DFT results

| Compound | Symmetry | Case | Functional | Remark | Result |
|---|---|---|---|---|---|
| zirconia | Pca21, orthorhombic | polar orthorhombic structure, axes b < c < a, in tension along [001], other stresses relaxed | r²SCAN | this method missed its lab check; the functionals may not fail in the same way | ideal tensile strength (first peak of the true stress) 21.4 GPa; ratio of the ideal strength to the Young's modulus 0.065 |
| aqueous-phase Ge–O bond scission by F⁻ in the Ge(OH)3-OSiH3 model cluster for the oxide of SiGe | - | 4 further explicit waters, etchant at 1 mol/L, associative path | ωB97M-V/SMD//B3LYP-D4 | this method missed its lab check | electronic energy of the reactant complex relative to the separated reactants -62.3 kJ/mol; electronic energy of the first transition state relative to the separated reactants (Ge-F forms) -52.0 kJ/mol; electronic energy of the intermediate relative to the separated reactants (adduct) -85.5 kJ/mol; electronic energy of the second transition state relative to the separated reactants (Ge-O breaks) -22.0 kJ/mol; electronic energy of the product complex relative to the separated reactants -70.7 kJ/mol |
| interstitial H in amorphous In-Ga-Zn oxide (In:Ga:Zn = 2:1:2) | - | 161-atom sample no. 6, Fermi level at the conduction band minimum, against ½H2 | r²SCAN | a learned potential made the glass; the activation energy is too high, to judge by measurements | lowest formation energy plus long-range migration barrier (charge +1) -0.06 eV |
| (2×1)-reconstructed Si(100) surface with each dimer atom capped by a single Cl | - | etch step Cl2(g) → Cl (on the site's neighbour Si and the site's own Sn) + Cl (on the site's own Sn), with the surface's Si-Sn (the named bond) parted (the first reaction of Cl2 near the Sn-Si back bond of (*Si)2SnCl2; once the site has reacted with 1 Cl2; Sn in place of the reacting Si atom), 1.18 nm² cell | HSE06-D3(BJ)//r²SCAN+rVV10 | not checked against measurements; includes the strain of a crowded layer | adsorption energy before reaction (negative if bound) -0.24 eV; reaction energy (from the separated reactants to the product) -2.04 eV |
| iron | Im-3m, cubic | in shear on (112) along [11-1], other stresses relaxed | PBEsol | past the first instability in PBEsol | distance between the Fe-Fe neighbours that the load stretches most (at 24.5% shear strain) 2.689 Å; distance between the Fe-Fe neighbours that the load stretches most (at 28% shear strain) 2.734 Å; distance between the Fe-Fe neighbours that the load stretches most (at 31.5% shear strain) 2.783 Å; distance between the Fe-Fe neighbours that the load stretches most (at 35% shear strain) 2.828 Å; distance between the Fe-Fe neighbours that the load stretches most (at 38.5% shear strain) 2.854 Å |
| copper | Fm-3m, cubic | vacancy-mediated migration of Y, on Cu's site, paired with a vacancy of Cu | RPBE on r²SCAN geometries | not checked against measurements | migration barrier (in all three dimensions) 0.69 eV; solute-vacancy binding energy (positive if they attract) 0.58 eV |
| free-standing Hf0.5Zr0.5O2 slab (parent phase: polar orthorhombic Pca21, orientation: (101), cation layers: 8) | - | polar axis c, Hf and Zr in alternate planes, with 1 × (OH⁻ added on the positive face and H⁺ added on the negative face) per 37 Å² cell | r²SCAN+rVV10 | not checked against measurements; the bare film is only metastable | energy change from the bare film (per pair of charges put on the faces, taking up H2O, negative if favorable) -3.410 eV |
| Si–O bond cleavage in Si(OH)F2-OSiH3 (a cluster model of SiO2) by H3PO4 in aqueous solution | - | 2 further explicit waters, etchant at 1 mol/L, associative path | ωB97M-V/C-PCM//B3LYP-D4 | this method missed its lab check | Gibbs energy of the reactant complex relative to the separated reactants (25 °C) 8.0 kJ/mol; Gibbs energy of the first transition state relative to the separated reactants (Si-O forms, 25 °C) 21.5 kJ/mol; Gibbs energy of the first intermediate relative to the separated reactants (adduct, 25 °C) 10.2 kJ/mol; Gibbs energy of the second intermediate relative to the separated reactants (adduct, 25 °C) 47.5 kJ/mol; Gibbs energy of the product complex relative to the separated reactants (25 °C) 35.5 kJ/mol |